{"compound": "F-43m SiGe containing 7.3×10²⁰ cm⁻³ of Tl_Si defects (3.12% of Si sites)", "system": "ordered alloy, periodic array of neutral dopants, at the undoped r2SCAN lattice, no spin-orbit coupling", "method": "HSE06 on r2SCAN geometries", "remark": "not checked against measurements", "valence-band shift ΔE_v relative to the undoped crystal, aligned at the host cores [eV]": 0.233, "VBM spectral weight [%]": 83, "VBM weight on Tl [%]": 6.6, "change in CBM energy due to doping, with the host atom cores as reference [eV]": 0.047, "CBM spectral weight [%]": 97, "Tl share of the CB edge [%]": 1.2}